Simulation summary

crystal, space group, system, method, "electron mass in HSE06 without spin-orbit coupling, in the lightest direction [mₑ]", "electron mass in HSE06 without spin-orbit coupling, in the heaviest direction [mₑ]", assured density-of-states mass of the electrons in HSE06 without spin-orbit coupling [mₑ], complexity factor of the electrons in HSE06 without spin-orbit coupling, assured complexity factor of the electrons in HSE06 without spin-orbit coupling, "least vertical distance from the electrons' band to the next, near its edge, in HSE06 without spin-orbit coupling [eV]"
BiAl(BO3)2, "R-3, rhombohedral", carriers: electrons, HSE06, 1.74, 2.26, 6.32, 7.6, 7.6, 0.16